Calculated properties

crystal, case, functional, remark, result
fluorinated monoclinic ZrO₂(1̄11) with a surface F density of 18.0 × 10¹⁴ cm⁻², surface Zr atom (bonded to 3 F and 4 O; 2.7 Å below the surface's top heavy atom; one of 3 alike), r²SCAN ΔSCF on r²SCAN+rVV10 geometries, "its lab check passed, but had no case like this; the surface is metastable, as it has a lower form; less sure for a transition metal in a compound", "zirconium 3d5/2 core-electron binding energy shift (ΔCEBE) from the same level in the substrate 0.74 eV; initial-state contribution to the Zr 3d5/2 core-level shift relative to the substrate peak 0.54 eV; Zr 3d5/2 XPS shift due to final-state effects, measured from the substrate's own peak 0.20 eV"
a-Si₃N₄ with 4.3 NH₂ sites and 4.3 NH sites per nm² of surface, "Zr atom (bonded to 4 Cl, and to 2 N of the surface) of intact adsorbed ZrCl4, coverage = 0.86/nm2", PBEsol ΔSCF on r²SCAN+rVV10 geometries, "not checked against measurements; one small patch, and a learned potential made the glass; the surface is metastable, as it has a lower form; less sure, as electrons probably drifted into a level that the hole pulls down; less sure for a transition metal in a compound", Zr 3d5/2 BE shift from Zr with 4 bonded Cl neighbors in ZrCl₄ vapor -3.15 eV
Si(100)-(2×1):F with F–Si–Si–F dimers, "Zr atom (in Cl3Zr; bonded to 3 Cl, and to 3 F of the surface) of reacted ZrCl4 (split into Cl3FZr (with F from the slab, on F) and Cl (on Si)), coverage = 0.85/nm2", PBEsol ΔSCF on r²SCAN+rVV10 geometries, "not checked against measurements; other products may be lower; less sure, as electrons probably drifted into a level that the hole pulls down; less sure for a transition metal in a compound", Zr 3d5/2 BE shift from Zr with 4 bonded Cl neighbors in ZrCl₄ vapor -0.92 eV
(101) face of alpha-cristobalite SiO₂ carrying 4.9 hydroxyls per square nanometre as single silanols, "Zr atom (in C8H26N4Zr; bonded to 4 N, and to 2 O of the surface) of reacted Zr(NMe2)4 (turned into C8H26N4Zr (with H2 from the slab, on O)), coverage = 0.61/nm2", PBEsol ΔSCF on r²SCAN+rVV10 geometries, not checked against measurements; other products may be lower; less sure for a transition metal in a compound, core-level Zr 3d5/2 binding-energy shift (relative to Zr bonded to 4 N in gaseous Zr(NMe2)4) 1.64 eV
hydroxylated (0001) surface of α-Al₂O₃ with a bridging OH density of 15.3 nm⁻², "Zr atom (in Cl2Zr; bonded to 2 Cl, and to 4 O of the surface) of the adsorbed product of the step O-H* + O-ZrCl3* → (O)2ZrCl2* + HCl (earlier: ZrCl4 binds at O-H and loses Cl as HCl), coverage = 0.73/nm2", r²SCAN ΔSCF on r²SCAN+rVV10 geometries, not checked against measurements; the product may have lower forms; less sure for a transition metal in a compound, "Zr 3d5/2 BE shift from Zr with 4 bonded Cl neighbors in ZrCl₄ vapor -3.59 eV; ΔBE_initial(Zr 3d5/2) vs. Zr bonded to 4 Cl in ZrCl₄(g) -2.79 eV; Zr 3d5/2 core-level shift minus its initial-state part, relative to Zr bonded to 4 Cl in gas-phase ZrCl₄ -0.80 eV"
gaseous tetramethoxozirconium (Zr(OMe)4), "Zr atom (bonded to 4 O), isolated, in vacuum", RPBE ΔSCF on r²SCAN+rVV10 geometries, "its lab check passed, but lacked some of these elements; less sure for a transition metal in a compound", Zr 3d5/2 BE shift from Zr with 4 bonded Cl neighbors in ZrCl₄ vapor -2.35 eV
"hydroxylated monoclinic HfO2(-111), with 2.3 terminal OH and 2.3 bridging OH per nm²", "Zr atom (bonded to 4 Cl, and to 2 O of the surface) of intact adsorbed ZrCl4, coverage 0.76 per nm²", HSE06 ΔSCF on r²SCAN+rVV10 geometries, "not checked against measurements; at best metastable, as a reacted form is lower; a bond of the surface opens; less sure for a transition metal in a compound", Zr 3d5/2 BE shift from Zr with 4 bonded Cl neighbors in ZrCl₄ vapor -1.92 eV
gaseous bis(cyclopentadienyl)dimethylzirconium (ZrCp2Me2), "Zr atom (bonded to 12 C), isolated, in vacuum", PBEsol ΔSCF on r²SCAN+rVV10 geometries, "its lab check passed, but lacked some of these elements; less sure for a transition metal in a compound", Zr 3d5/2 BE shift from Zr with 4 bonded Cl neighbors in ZrCl₄ vapor -3.30 eV
clean TiN(100), "Zr atom (bonded to 4 Cl, and to N of the surface) of intact adsorbed ZrCl4, coverage = 0.86/nm2", RPBE ΔSCF on r²SCAN+rVV10 geometries, not checked against measurements; less sure for a transition metal in a compound, shift in Zr 3d5/2 core ionisation energy (binding energy plus adsorbate-free surface work function) relative to zirconium attached to 4 Cl in ZrCl₄ gas -6.04 eV